DFT results

crystal & case & functional & remark & smallest-magnitude principal value of the ¹⁷⁷Hf hyperfine tensor [MHz] & ¹⁷⁷Hf principal hyperfine coupling constant (middle by magnitude) [MHz] & ¹⁷⁷Hf A-tensor eigenvalue of largest magnitude [MHz] \\
\hline
baddeleyite-type hafnium dioxide & Ag_Hf defect, charge 0, spin 1/2, about C1 symmetry, nucleus: Hf with 7 O at 2.07 to 2.16 Å, 2.07 Å from the atom with the most spin & HSE06 hybrid DFT & the isotropic part lacks core polarization & -22.5 & -24.2 & -24.7 \\